Simulation summary

## (001) AlMoB MAB phase surface, 4.6 Å thick
r2SCAN results
surface energy: 2.90 J/m²

## Sn2CdPb3Se6 (space group Cmmm)
PBEsol results
density of states within about 0.4 eV of the Fermi level: 0.080 states/eV per atom

## LiNa2N3O6 (space group Imm2)
PBEsol results
mean electron mass: 4.06 electron masses

## Ge3Si3N8 (space group R-3m), neutral Si vacancy (6-fold site), supercell of 28 atoms
PBE results
remark: doubtful
net spin moment of the cell: 3.956 μB
largest spin moment on one atom: 0.370 μB

## VNa3O4 (space group I-42m), Sn substitutional on vanadium, 1 of 4 replaced
PBE+U results
net spin moment of the cell: 1 μB
largest spin moment on one atom: 0.164 μB

## Bi4SrBaO8, freestanding sheet
SevenNet-l3i5 (machine-learned potential) results
energy of formation: -1.71 eV per atom

## Li4Cl3F (space group Pm-3m)
PBEsol results
volume: 14.8 Å³ per atom

## WTiO4 (space group Pmma)
PBEsol results
lattice constant a: 3.933 Å
lattice constant b: 3.827 Å
lattice constant c: 8.957 Å
density: 7.285 g/cm³
mean distance to the nearest neighbour: 1.924 Å
shortest distance between two atoms: 1.886 Å